Compound; Symmetry; Case; Functional; Remark; ²⁵Mg principal hyperfine coupling constant of smallest magnitude [MHz]; Intermediate-magnitude principal value of the ²⁵Mg hyperfine tensor [MHz]; Principal value of A(²⁵Mg) with the greatest magnitude [MHz]
diamond (carbon); -; substitutional Mg neighboring a C self-interstitial (Mg_C–C_i), charge -1, spin 1/2, about Cs symmetry, nucleus: Mg with 11 C at 1.88 to 2.58 Å, part of the defect, 3.57 Å from the atom with the most spin; DFT-HSE06; the isotropic part lacks core polarization; 0.00; -0.18; -0.25
magnesium monoxide; -; substitutional Au impurity at the Mg site (Au_Mg), charge 0, spin 1/2, about D4h symmetry, nucleus: Mg with 6 O at 2.04 to 2.11 Å, 4.24 Å from the atom with the most spin, mean of 4 alike; DFT-HSE06; the isotropic part lacks core polarization; -2.63; -2.64; -3.95
aluminium nitride; -; substitutional Mg impurity at the Al site neighboring a substitutional Zn impurity at the Al site (Mg_Al–Zn_Al), charge +1, spin 3/2, about C1 symmetry, nucleus: Mg with 4 N at 1.98 to 2.25 Å, part of the defect, 2.25 Å from the atom with the most spin; DFT-HSE06; "the ground state is unsure; the isotropic part lacks core polarization"; 3.37; 4.58; 5.65
theta-Al2O3; C2/m; Mg on Al's site next to Mg on Al's site, charge 0, spin 1, on the Al site with 6 O at a mean 1.93 Å and the Al site with 6 O at a mean 1.93 Å, about Ci symmetry, nucleus: Mg with 6 O at 1.96 to 2.13 Å, part of the defect, 2.13 Å from the atom with the most spin, mean of 2 alike; DFT-HSE06; the isotropic part lacks core polarization; 0.65; 1.11; 1.14